First-principles data

HSE06 at r²SCAN's lattice predicts that phosphorus incorporated on the nitrogen sublattice next to phosphorus incorporated on the nitrogen sublattice in hexagonal GaN (Cs geometry, charge q = 0) has an average P–Ga bond length over 4 bonds to the defect P of 2.201 Å.